DFT results

Within LAK, rhombohedral BiSbSe3 (space group R3m, rhombohedral) is found to have a calculated energy band gap of 0.4 eV.
Within HSE06@PBE, Ga4Al2P3As3 (space group Cm) (+2% uniaxial strain along [010]) is found to have a calculated energy band gap of 1.5 eV.